Simulation summary

Within r²SCAN ΔSCF on r²SCAN+rVV10 geometries, a surface Al atom (bonded to 5 O; 1.6 Å below the adsorbate-free surface's top heavy atom; one of 2 alike) beside intact adsorbed WOCl4 on clean (0001) face of Al2O3 in the alpha phase (coverage = 0.73/nm2) (remark: its lab check passed, but had no case like this; partly dissociated, with a bond stretched by over 18%; at best metastable, as a reacted form is lower; a bond of the surface opens) is found to have an Al 2p3/2 binding energy shift relative to the substrate peak of 0.01 eV, an initial-state term of ΔE_B(Al 2p3/2) relative to the substrate line of -0.08 eV and a final-state (screening) contribution to the Al 2p3/2 binding energy shift from the substrate line of 0.09 eV.